Task: estimate the PET-OMat-S (machine-learned potential) result for Zr2IrNi3Si4 [P-4m2] ((001)-plane biaxial strain: +1%).
Answer: strain energy per atom 1.617 meV atom⁻¹ and average in-plane stress (tensile positive) 1.819 GPa

Task: estimate the MACE-MPA-0 (machine-learned potential) result for CoNi4Ru2Al4 [P3m1] ([11-20]–[1-100] shear strain: +0.75%).
Answer: strain energy per atom 0.119 meV atom⁻¹ and shear stress 0.393 GPa